Task: estimate the PBEsol on HSE06 geometries result for a vacant Si site complexed with a vanadium-for-Si substitution in 4H-SiC (4H polytype, charge -1, spin 1, on the hexagonal site of Si and the quasi-cubic site of Si, about Cs symmetry, nucleus: C with 3 Si at 1.84 Å, with the most spin).
Answer: isotropic ¹³C hyperfine coupling a 51.6 MHz, axial ¹³C hyperfine coupling b (A∥ = a + 2b) 22.5 MHz and net spin on the atom (in its Voronoi cell) 0.524 electrons

Task: estimate the PBEsol on HSE06 geometries result for the (C_i–S_C) defect complex in C (No. 227) (charge +1, spin 1/2, about C1 symmetry, nucleus: C with 3 C at 1.33 to 1.47 Å and 1 S at 1.73 Å, part of the defect, 1.33 Å from the atom with the most spin).
Answer: isotropic ¹³C hyperfine coupling a -19.7 MHz, axial ¹³C hyperfine coupling b (A∥ = a + 2b) -2.58 MHz and net spin on the atom (in its Voronoi cell) 0.009 electrons